Simulation summary

| Formula | Symmetry | Functional | ⟨q_Bader⟩(Mg) [e] | ⟨q_Bader⟩(Ag) [e] | ⟨q_Bader⟩(Au) [e] | ⟨q_Bader⟩(Ga) [e] |
|---|---|---|---|---|---|---|
| Mg₂AgAuGa | No. 11 | r²SCAN | 1.57 | -1.10 | -2.03 | 0.00 |